Within HSE06 with spin–orbit coupling, electrons in 2H-WS₂ in P6₃/mmc, no. 194 is found to have a Seebeck coefficient at 600 K (doping 1e+18 per cm³) of -689 μV/K, a Seebeck coefficient at 600 K (doping 1e+19 per cm³) of -491 μV/K, a Seebeck coefficient at 600 K (doping 1e+20 per cm³) of -298 μV/K and a Seebeck coefficient at 600 K (doping 1e+21 per cm³) of -127 μV/K.

Electrons in CaAu₂F₁₂ in P4̄m2, no. 115 was studied in r2SCAN with spin–orbit coupling, where its Seebeck coefficient at 600 K (doping 1e+18 per cm³) equals -709 μV/K, its Seebeck coefficient at 600 K (doping 1e+19 per cm³) equals -511 μV/K, its Seebeck coefficient at 600 K (doping 1e+20 per cm³) equals -317 μV/K and its Seebeck coefficient at 600 K (doping 1e+21 per cm³) equals -145 μV/K.